Crystal  Case  Functional  Remark  Triplet energy relative to the quintet (without ZPE) [eV]
gaseous CoCl2(C2H4)⁺  quintet, cation of: dichloro(ethylene)cobalt  ωB97M-V//ωB97X-D3(BJ)  the triplet is spin-contaminated, so the true gap may differ much; a ground state's spin is unsure  -0.06
gaseous Ru(Me-amd)⁻  quintet, anion of: (N,N'-dimethylacetamidinato)ruthenium  B2GP-PLYP-D3(BJ)//ωB97X-D3(BJ)  the triplet is spin-contaminated, so the true gap may differ much  0.37
gaseous Mo(OH)2  name: dihydroxomolybdenum  PBE0-D3(BJ)//ωB97X-D3(BJ)  -  0.68
gaseous MoCl2(CO)  name: carbonyldichloromolybdenum  PBE0-D3(BJ)//ωB97X-D3(BJ)  a ground state's spin is unsure  0.09
gaseous NbMe  name: methylniobium  ωB97M-V//ωB97X-D3(BJ)  the triplet is spin-contaminated, so the true gap may differ much  0.43
gaseous W(NH2)2  name: diamidotungsten  r2SCAN-D4//ωB97X-D3(BJ)  a ground state's spin is unsure  0.40
gaseous CoClBr⁺  quintet, cation of: bromochlorocobalt  ωB97M-V//ωB97X-D3(BJ)  the triplet is spin-contaminated, so the true gap may differ much  0.27
gaseous FeOBr⁺  quintet, cation of: bromooxoiron  B2GP-PLYP-D3(BJ)//ωB97X-D3(BJ)  the triplet is spin-contaminated, so the true gap may differ much; spin-contaminated  0.46